crystal; symmetry; case; method; remark; result; expt.
alpha-PbF2(001) surface; -; 7.8 Å film; HSE06@PBE; -; theoretical smallest direct gap 5.872 eV; bulk PbF2 (cubic, Fm-3m): band gap = 5.0 eV
GeSSe; #156; S_i^{0} defect, 24-atom cell; LDA; doubtful; density of states within about 0.4 eV of the Fermi level 0.249 states/eV per atom; -
GaScO3; R32; neutral Ga-on-Sc antisite, 40-atom cell; PBEsol; -; "mean outward shift of the defect site's first shell of neighbours -0.069 Å; largest shift of a host atom 0.109 Å"; -
malayaite (SnCaSiO5); -; Ge_Si defect, 1 in 4; RPBE; doubtful: it includes the strain energy of another functional's geometry; substitution energy 3.60 eV; -